Computed values

K3NaNp2S6 [C2/m, monoclinic]
functional: r2SCAN+rVV10
E_f: -1.77 eV/atom